First-principles data

Crystal & System & Method & Remark & Dissociation energy at 0 K [eV] \\
\hline
gas-phase dissociation YCp2Br⁻ → YCpBr + Cp⁻ & - & ωB97M-V//ωB97X-D3(BJ) & not checked against measurements & 3.32 \\
gas-phase dissociation SeH(hmds)⁻ → Se(hmds) + H⁻ & hmds: bis(trimethylsilyl)amido & ωB97M-V//ωB97X-D3(BJ) & not checked against measurements & 2.84 \\
gas-phase dissociation TiPh(OMe)3⁻ → TiPh(OMe)2⁻ + OCH3 & - & ωB97M-V//ωB97X-D3(BJ) & not checked against measurements & 4.36 \\
the gas-phase dissociation Pd(NH2)(hfac)⁺ → Pd(hfac)⁺ + NH2 & hfac: hexafluoroacetylacetonato & ωB97M-V//ωB97X-D3(BJ) & not checked against measurements & 2.42 \\
gas-phase dissociation Fe(iPr-amd)2⁺ → Fe(iPr-amd) + iPr-amd⁺ (rearranged) & iPr-amd: N,N'-diisopropylacetamidinato & ωB97M-V//ωB97X-D3(BJ) & not checked against measurements; a ground state's spin is unsure & 3.84 \\
gas-phase dissociation LaPhCl2⁻ (rearranged) → LaPhCl⁻ (rearranged) + Cl & - & ωB97M-V//ωB97X-D3(BJ) & not checked against measurements & 5.52 \\
gas-phase dissociation Hf(SiCl3)(NMe2)3⁺ (rearranged) → Hf(SiCl3)(NMe2)2 + NMe2⁺ (rearranged) & - & ωB97M-V//ωB97X-D3(BJ) & not checked against measurements & 2.89 \\
gas-phase dissociation Zr(SiH3)(NMe2)3⁺ → Zr(NMe2)3⁺ + SiH3 & - & ωB97M-V//ωB97X-D3(BJ) & not checked against measurements & 0.80 \\
the gas-phase dissociation Cu(nacnac)(OH2)⁻ (in loosely held pieces) → Cu(OH2)⁻ (as loosely held pieces) + nacnac & nacnac: N,N'-dimethyl-2,4-pentanediiminato & ωB97M-V//ωB97X-D3(BJ) & not checked against measurements; the ion is at best metastable; a dipole-bound anion wouldn't show in this basis & 2.22 \\
the gas-phase dissociation Cu(acac)(NCMe)⁻ (rearranged) → Cu(NCMe) + acac⁻ & NCMe: acetonitrile, acac: acetylacetonato & ωB97M-V//ωB97X-D3(BJ) & not checked against measurements; the ion may have a lower form & 1.50 \\
CF3⁺ formation by elimination of neutral Mn(CO)5 from gas-phase Mn(CF3)(CO)5⁺ & - & ωB97M-V//ωB97X-D3(BJ) & not checked against measurements; far from the other functionals; the double hybrid and the other functionals disagree & 3.10 \\
gas-phase dissociation Pt(CO)3(CNMe)⁺ → Pt(CO)3 + CNMe⁺ & CNMe: methyl isocyanide & ωB97M-V//ωB97X-D3(BJ) & not checked against measurements & 4.92 \\
the gas-phase dissociation BCl2(NiPr2)⁻ → BCl2⁻ + NiPr2 & - & ωB97M-V//ωB97X-D3(BJ) & not checked against measurements; the ion is at best metastable; a dipole-bound anion wouldn't show in this basis & 3.23 \\
the gas-phase dissociation Co(acac)(C2H4)⁺ → Co(C2H4) + acac⁺ (rearranged) & acac: acetylacetonato & ωB97M-V//ωB97X-D3(BJ) & not checked against measurements; a ground state's spin is unsure; spin-contaminated & 6.47 \\
N2⁺ formation by elimination of neutral Fe(CO)4 from gas-phase Fe(CO)4(N2)⁺ & - & ωB97M-V//ωB97X-D3(BJ) & not checked against measurements; the double hybrid and the other functionals disagree; far from the other functionals; a ground state's spin is unsure & 9.42 \\
gas-phase dissociation Al(NMe2)2⁺ → Al(NMe2) + NMe2⁺ (rearranged) & - & ωB97M-V//ωB97X-D3(BJ) & not checked against measurements & 1.41 \\